Computed values

At the GGA-PBEsol level, SnPb₄Se₅ (R3̄m) shows a mean atomic volume of 28.0 Å3/atom. According to rigid-ion Morse (force field), Li₄SiO₄ (Cmcm) has a B_0 of 120 GPa. At the GGA-PBE level, O substituting for N in rock-salt TiN (Fm-3m) (1 in 16) shows a lattice parameter a of 4.254 Å, a mean distance between the dopant and its 6 nearest neighbours of 2.227 Å and a ΔV_atom/V_atom of 0.377 %. According to GGA-PBEsol, the (100) surface of HfTiO4 (I-4m2) (7.8 Å film) has a mean distance to the closest neighbouring atom of 1.899 Å, a film thickness (nucleus to nucleus) of 6.599 Å and a separation of the closest pair of atoms of 1.755 Å. At the PET-OMat-S (machine-learned potential) level, TaNbN2 (P-6m2) shows a B_0 of 332 GPa. At the PET-OMAD-S (machine-learned potential) level, a neutral vacant O site (Va_O) in SnO₂ (P3₂21) (supercell size: 27 atoms, chemical potential limit: Sn-rich) shows a formation enthalpy of 0.21 eV. According to GGA-PBEsol, spinel Al₂CdO₄ has a mean atomic volume of 10.6 Å3/atom. At the PET-MAD-S 1.6 (machine-learned potential) level, InGaN2 (R-3m) shows an E_f of -0.02 eV atom⁻¹. At the GGA-PBEsol level, a (112̄0)-oriented surface of InLiO₂ (R3̄m) (thickness t = 6.4 Å) shows a surface energy of 1.42 J/m². According to PBE0, the (010) surface of ScGa2Al3N6 (C2/m) (8.9 Å film) has an electron affinity χ of 3.93 eV. According to DFT-LDA, a (101̄0)-oriented surface of WN (P6₃mc) (thickness t = 9.9 Å) has a mean distance to the closest neighbouring atom of 1.969 Å, a film thickness (nucleus to nucleus) of 8.602 Å and a separation of the closest pair of atoms of 1.935 Å. At the PBE0@PBE level, a nanosheet of P₂S₃ (P1̄) (thickness 1 layer) shows a theoretical bandgap of 3.95 eV. At the GGA-PBE level, a neutral C interstitial in KCuH3 (I4/mcm) (30-atom cell) shows a theoretical largest energy gap near the Fermi level of 0.373 eV and a theoretical energy separation between the highest filled and lowest empty states of 0.366 eV. According to GGA-PBEsol, a neutral vacant As site (Va_As) (site 2 of 3) in Al₃Ga₂P₂As₃ (Cm) (30-atom host supercell) has a theoretical largest energy gap near the Fermi level of 0.790 eV and a theoretical energy separation between the highest filled and lowest empty states of 0.000 eV. At the GGA-PBE level, a (010) film of Ta2O5 (about 13 Å thick) shows a theoretical bandgap of 0.91 eV. At the r2SCAN+D3(BJ) level, a (110)-oriented surface of AgSe (F4̄3m) (thickness t = 14.8 Å) shows a density of states within about 0.2 eV of the Fermi energy of 0.890 states/eV per atom.